Calculated properties

TaNi₂YO₆ [No. 146] (with the lattice vectors of ScNi₂TaO₆) was studied in DFT-HSE06, where its elastic stiffness coefficient c33 equals 263.5 GPa, its elastic stiffness coefficient c44 equals 87.63 GPa, its maximum local spin moment equals 1.700 μ_B, its isotropic Poisson ratio (VRH) equals 0.342, its polycrystalline longitudinal sound velocity equals 6.452 km s⁻¹ and its polycrystalline shear wave velocity equals 3.161 km s⁻¹. Co₃ZrTi₂ [No. 123] was studied in DFT-r2SCAN, where its elastic stiffness coefficient c33 equals 328.7 GPa, its elastic stiffness coefficient c44 equals 50.22 GPa, its isotropic Poisson ratio (VRH) equals 0.355, its polycrystalline longitudinal sound velocity equals 5.922 km s⁻¹, its polycrystalline shear wave velocity equals 2.809 km s⁻¹ and its Debye temperature from elastic constants equals 392.7 K. Within DFT-HSE06, Tl₃Pt₂ [No. 164] is found to have an elastic stiffness coefficient c33 of 179.8 GPa, an elastic stiffness coefficient c44 of 26.19 GPa, an isotropic Poisson ratio (VRH) of 0.410, a polycrystalline longitudinal sound velocity of 2.717 km s⁻¹, a polycrystalline shear wave velocity of 1.063 km s⁻¹ and a Debye temperature from elastic constants of 127.7 K. Within DFT-PBEsol, MgZrPt [P-62m] is found to have an elastic stiffness coefficient c33 of 138.8 GPa, an elastic stiffness coefficient c44 of 58.86 GPa, an isotropic Poisson ratio (VRH) of 0.380, a polycrystalline longitudinal sound velocity of 4.340 km s⁻¹, a polycrystalline shear wave velocity of 1.907 km s⁻¹ and a Debye temperature from elastic constants of 242.5 K. Within DFT-r2SCAN, AlIn₃Sc₂N₆ [No. 156] is found to have an elastic stiffness coefficient c33 of 423.4 GPa, an elastic stiffness coefficient c44 of 111.9 GPa, an isotropic Poisson ratio (VRH) of 0.249, a polycrystalline longitudinal sound velocity of 7.537 km s⁻¹, a polycrystalline shear wave velocity of 4.359 km s⁻¹ and a Debye temperature from elastic constants of 637.5 K. Within DFT-PBEsol, AuCoTi₆ [No. 139] is found to have an elastic stiffness coefficient c33 of 166.1 GPa, an elastic stiffness coefficient c44 of 79.31 GPa, an isotropic Poisson ratio (VRH) of 0.326, a polycrystalline longitudinal sound velocity of 5.447 km s⁻¹, a polycrystalline shear wave velocity of 2.766 km s⁻¹ and a Debye temperature from elastic constants of 370.4 K. Within DFT-PBEsol, InAuSc₂ [No. 123] is found to have an elastic stiffness coefficient c33 of 100.7 GPa and an elastic stiffness coefficient c44 of 55.73 GPa. Within r2SCAN+D3(BJ), strontium astatide [No. 164] (with the lattice vectors of CaAt₂) is found to have an elastic stiffness coefficient c33 of 34.15 GPa, an elastic stiffness coefficient c44 of 9.83 GPa and an isotropic Poisson ratio (VRH) of 0.318. Within DFT-r2SCAN, Pt₃FeY₂Si₄ [No. 115] is found to have an elastic stiffness coefficient c33 of 252.1 GPa, an elastic stiffness coefficient c44 of 79.96 GPa, an isotropic Poisson ratio (VRH) of 0.311, a polycrystalline longitudinal sound velocity of 5.333 km s⁻¹, a polycrystalline shear wave velocity of 2.794 km s⁻¹ and a Debye temperature from elastic constants of 365.3 K. CoY₃O [No. 127] was studied in DFT-PBEsol, where its elastic stiffness coefficient c33 equals 172.6 GPa, its elastic stiffness coefficient c44 equals 39.79 GPa, its isotropic Poisson ratio (VRH) equals 0.302, its polycrystalline longitudinal sound velocity equals 5.088 km s⁻¹, its polycrystalline shear wave velocity equals 2.712 km s⁻¹ and its Debye temperature from elastic constants equals 338.0 K. SrPbCl6 [R-3] was studied in DFT-PBEsol, where its elastic stiffness coefficient c33 equals 49.49 GPa, its elastic stiffness coefficient c44 equals 5.82 GPa and its isotropic Poisson ratio (VRH) equals 0.224. AgScBa₂O₄ [No. 123] was studied in DFT-HSE06, where its elastic stiffness coefficient c33 equals 185.3 GPa, its elastic stiffness coefficient c44 equals 15.82 GPa, its isotropic Poisson ratio (VRH) equals 0.322, its polycrystalline longitudinal sound velocity equals 4.906 km s⁻¹, its polycrystalline shear wave velocity equals 2.513 km s⁻¹ and its Debye temperature from elastic constants equals 320.3 K. Ta2NbMo5 [I4/mmm] was studied in DFT-PBEsol, where its elastic stiffness coefficient c33 equals 445.5 GPa, its elastic stiffness coefficient c44 equals 91.79 GPa, its isotropic Poisson ratio (VRH) equals 0.312, its polycrystalline longitudinal sound velocity equals 5.732 km s⁻¹, its polycrystalline shear wave velocity equals 2.998 km s⁻¹ and its Debye temperature from elastic constants equals 395.8 K. Within DFT-r2SCAN, Mg₂SrAs₂O₈ [No. 147] is found to have an elastic stiffness coefficient c33 of 110.8 GPa, an elastic stiffness coefficient c44 of 20.65 GPa, an isotropic Poisson ratio (VRH) of 0.354, a polycrystalline longitudinal sound velocity of 5.717 km s⁻¹, a polycrystalline shear wave velocity of 2.719 km s⁻¹ and a Debye temperature from elastic constants of 364.0 K. Pt₃LaGe [No. 99] was studied in HISS, where its elastic stiffness coefficient c33 equals 236.7 GPa, its elastic stiffness coefficient c44 equals 63.51 GPa, its isotropic Poisson ratio (VRH) equals 0.317, its polycrystalline longitudinal sound velocity equals 4.059 km s⁻¹, its polycrystalline shear wave velocity equals 2.103 km s⁻¹ and its Debye temperature from elastic constants equals 262.1 K. Within DFT-r2SCAN, Co₃WSi₅ [No. 119] is found to have an elastic stiffness coefficient c33 of 302.5 GPa, an elastic stiffness coefficient c44 of 102.1 GPa, an isotropic Poisson ratio (VRH) of 0.302, a polycrystalline longitudinal sound velocity of 6.877 km s⁻¹, a polycrystalline shear wave velocity of 3.664 km s⁻¹ and a Debye temperature from elastic constants of 516.5 K.